DFT results

With r2SCAN+U, we obtain for CaMn<sub>2</sub>Fe<sub>14</sub>O<sub>24</sub> (space group Cm) a maximum atomic magnetic moment μ<sub>max</sub> of 3.97 μ_B, a saturation magnetisation μ_0M_s of 1.00 T and an energetic preference for ferromagnetism over the lowest-lying alternative ordering of -150 meV per magnetic atom.
Calculations on In<sub>2</sub>AlO<sub>4</sub> (space group P2<sub>1</sub>/m) with DFT-r2SCAN yield a heat of formation of -2.2 eV/atom.